Computed values

Ti2GaC MAX phase (P63/mmc)
functional: PBEsol
near-Fermi-level density of states (DOS, window half-width ≈ 0.4 eV): 0.380 states/eV per atom

BaTeS$_{3}$ (Pnma), Cs dopant on a Ba site, substitution level 1/8
functional: HSE06
theoretical maximum gap around the Fermi energy: 2.702 eV
theoretical E$_{LUMO}$ − E$_{HOMO}$: 0.000 eV

MnGaAl2 (I4/mmm), (100) surface, 7.5 Å film
functional: r2SCAN
near-Fermi-level density of states (DOS, window half-width ≈ 0.2 eV): 0.509 states/eV per atom
electron spin polarization in an energy window around E$_{F}$: -22.39 %
largest local spin magnetic moment μ$_{spin}$: 3.807 μ_B

Sn3PtS6Se2 (P3m1)
functional: ωB97X
theoretical maximum gap around the Fermi energy: 5.508 eV
theoretical E$_{LUMO}$ − E$_{HOMO}$: 5.508 eV

HfAg4 (I4/mmm)
functional: r2SCAN
theoretical VBM–CBM gap: 0.00 eV

yttrium oxide Y$_{4}$O (Pm$\bar{3}$m), Hf dopant on an Y site (12-fold site), substitution level 1/32
functional: r2SCAN
a: 4.949 Å
⟨d⟩ from the doped site to its 12 NNs: 3.431 Å
relative change in mean atomic volume: -1.012 %

intermetallic Ca$_{3}$Cu$_{7}$Zn$_{2}$ (R$\bar{3}$m)
functional: MACE-MPA-0 (machine-learned potential)
G$_{Hill}$: 25.74 GPa
Young's modulus (Voigt–Reuss–Hill average): 68.10 GPa
elastic tensor component C$_{11}$: 93.47 GPa
elastic tensor component C$_{12}$: 47.32 GPa
elastic tensor component C$_{13}$: 45.18 GPa
elastic tensor component C$_{33}$: 117.6 GPa

Ca$_{3}$SbBr$_{3}$ (Pm$\bar{3}$m)
functional: PBEsol
electron band mass: 0.37 m0

strontium tantalum oxide SrTa$_{4}$O$_{11}$ (P6$_{3}$22), Na dopant on a Ta site (site 1 of 2), substitution level 1/8
functional: LDA
remark: doubtful: it includes the strain energy of another functional's geometry
ΔE$_{sub}$: 14.45 eV

tin mercury selenide SnHgSe$_{2}$ (R3m), sheet, 2 layers thick
functional: HSE06+D3(BJ)
theoretical VBM–CBM gap: 0.20 eV

YPd5Sn (P4/mmm), neutral Y-on-Sn antisite, 28-atom cell, from the pure elements
functional: mBEEF
remark: doubtful: it includes the strain energy of another functional's geometry
formation enthalpy: 0.79 eV

intermetallic BaNiGa$_{2}$(11$\bar{2}$0) (R$\bar{3}$m), film thickness 8.3 Å
functional: r2SCAN
remark: doubtful
near-Fermi-level density of states (DOS, window half-width ≈ 0.2 eV): 0.909 states/eV per atom

Ta2TiFe3As3 (Amm2)
functional: PET-OMat-S (machine-learned potential)
G$_{Hill}$: 74.55 GPa
Young's modulus (Voigt–Reuss–Hill average): 197.7 GPa
highest phonon frequency at q = 0 for the cell used in the calculation: 302.3 1/cm
enthalpy of mixing ΔH$_{mix}$ from the P$\bar{6}$2m end members TiFeAs and TaFeAs: -7.581 meV atom⁻¹
Poisson's ratio (Voigt–Reuss–Hill average): 0.326
polycrystalline longitudinal sound velocity: 5.205 km s⁻¹

tantalum vanadium germanide TaV$_{2}$Ge$_{6}$ (C222), (001)-oriented surface, film thickness 6.6 Å
functional: HSE06
remark: doubtful: it includes the strain energy of another functional's geometry
surface energy σ: 1.32 J/m²

intermetallic CrNi$_{4}$ (I4/m)
functional: r2SCAN+rVV10
theoretical VBM–CBM gap: 0.00 eV

intermetallic PtAg, (10-11) film, approximately 9 Å in thickness, {20-21}-oriented in the parent hexagonal frame, gold in place of the outermost silver
functional: BEEF-vdW
near-Fermi-level density of states (DOS, window half-width ≈ 0.2 eV): 0.844 states/eV per atom

intermetallic Sr$_{2}$InSn (P2$_{1}$/m)
functional: r2SCAN
near-Fermi-level density of states (DOS, window half-width ≈ 0.2 eV): 0.525 states/eV per atom

intermetallic MoPd$_{5}$ (Cmmm)
functional: r2SCAN
average volume per atom: 14.9 A^3/atom

pyrite-type FeTe$_{2}$
functional: HSE06
theoretical VBM–CBM gap: 0.92 eV
expt.: FeTe2 (marcasite, Pnnm): band gap = 0.92 eV (polycrystal, thermal gap, from data above 600 K)

NaGe6 (Cmcm)
functional: LDA
E$_{form}$: 0.01 eV/atom

ordered Ga$_{0.2}$Al$_{0.8}$P$_{0.2}$As$_{0.8}$(100) (Imm2), film thickness 8.0 Å
functional: r2SCAN
electron affinity χ: 4.06 eV

bismuth indium telluride BiIn$_{3}$Te$_{6}$ (P2$_{1}$/m), sheet, number of layers: 1
functional: v2-sregTM
ionization potential: 4.56 eV

magnesium vanadium iodide Mg$_{2}$VI$_{6}$ (P$\bar{3}$1m), sheet, 2 layers thick
functional: r2SCAN
largest local spin magnetic moment μ$_{spin}$: 2.654 μ_B

zirconium gallium selenide ZrGaSe (P4/nmm), S dopant on a Se site, substitution level 1/8
functional: LDA
near-Fermi-level density of states (DOS, window half-width ≈ 0.4 eV): 0.509 states/eV per atom

WPt6Ag (P4/mmm), neutral Pt vacancy (next to 8 Pt and 4 W), 32-atom cell, from the pure elements
functional: HSE06
remark: doubtful: it includes the strain energy of another functional's geometry
formation enthalpy: 1.60 eV

magnesium hafnium tin oxide Mg$_{2}$HfSnO$_{6}$ (R3), neutral Sn-on-Hf antisite, supercell of 40 atoms
functional: HSE06
average outward relaxation of the first-neighbor shell around the defect: -0.010 Å
maximum displacement of a host atom from its unrelaxed position: 0.021 Å

MgZnSSe (Pm), Cl substituting for Se (site 4 of 4), 1 in 8
functional: AM05
remark: doubtful: the run may have ended in a false, metastable or unconverged electronic or spin state
net spin magnetic moment per cell: 0.000 μ_B
largest local spin magnetic moment μ$_{spin}$: 0.000 μ_B

ordered W$_{0.25}$Mo$_{0.75}$S$_{0.5}$Te$_{1.5}$ (Imm2), Se dopant on a Te site (next to 3 Mo), substitution level 1/12
functional: mBEEF
theoretical maximum gap around the Fermi energy: 0.461 eV
theoretical E$_{LUMO}$ − E$_{HOMO}$: 0.461 eV

ordered PbSnTe$_{1.5}$Se$_{0.5}$ (Cm)
functional: r2SCAN+rVV10
m$_{h}$* (harmonic average over directions): 0.210 m0

intermetallic Pt$_{5}$Pd$_{3}$(110) (P4/mmm), film thickness 5.9 Å
functional: PBEsol
theoretical VBM–CBM gap: 0.00 eV

AgAsO3 (R-3), (11-20) surface, 9.8 Å film
functional: r2SCAN
electron affinity χ: 5.12 eV

intermetallic ScHfPd$_{4}$Ga$_{2}$ (P$\bar{6}$m2), neutral missing Ga atom, supercell of 32 atoms
functional: TASK
near-Fermi-level density of states (DOS, window half-width ≈ 0.4 eV): 0.473 states/eV per atom